crystal & case & functional & remark & result \\
\hline
InGaZnO₄ (amorphous, quench rate = 270 K/ps) & O atom (bonded to 1 Ga and 3 Zn; 3.88 Å from the defect) at interstitial H (charge +1; as a hydroxyl; nearest metals Zn at 2.4 Å, In at 2.6 Å, Ga at 2.6 Å, In at 2.8 Å and In at 2.9 Å) & r2SCAN meta-GGA & not checked against measurements; a learned potential made the glass; without the cell's charged background, about 0.2 eV higher per unit of positive charge; with the core hole its sign may differ & initial-state oxygen 1s core-electron binding energy minus its mean value in the film without defects -0.01 eV; ΔEB(O 1s, initial state) with respect to the same site in the defect-free cell 0.06 eV \\
amorphous SiO₂ with 4.1 OH/nm² & reaction C3H9Si* + H2 → C3H10Si + H* at a full inhibitor layer of (dimethylamino)trimethylsilane (bound by SiMe3(NMe2) + H* → SiC3H9* + C2H7N; 2.8 per nm²), 1.45 nm² slab cell, gas phase at 10 Pa & transition-state theory on ωB97M-V//r2SCAN+rVV10 & r2SCAN+rVV10 missed its lab check on layers' densities and losses; one patch of a glass that a learned potential made; the slab has a lower form & Arrhenius activation energy of the reaction from the adsorbed state at 250 °C 2.60 eV; base-10 logarithm of the unimolecular rate constant from the adsorbed state in s⁻¹ at 250 °C -16.0; log10 kr (reverse reaction, kr in s⁻¹) at 250 °C -4.2; 250 °C desorption rate constant of the gaseous product, as log10(k/s⁻¹) 12.8; log10 of the reaction probability at 250 °C -27.6 \\